{"compound": "MgTaPt2", "space_group": "P4/mmm, #123", "method": "MACE-MPA-0 (machine-learned potential)", "elastic stiffness constant C44 [GPa]": 100.5, "polycrystalline Poisson's ratio ν (Hill average)": 0.290, "speed of sound (longitudinal, polycrystalline) [km/s]": 4.042, "polycrystalline shear wave velocity [km/s]": 2.196, "θ_D from elastic constants [K]": 288.6}
{"compound": "NbMo2", "space_group": "P-3m1, #164", "method": "SevenNet-0 (machine-learned potential)", "elastic stiffness constant C44 [GPa]": 38.69, "largest normal-mode wavenumber at the simulation cell's Brillouin-zone center [cm-1]": 154.8, "polycrystalline Poisson's ratio ν (Hill average)": 0.413, "speed of sound (longitudinal, polycrystalline) [km/s]": 5.579, "polycrystalline shear wave velocity [km/s]": 2.151, "θ_D from elastic constants [K]": 284.3}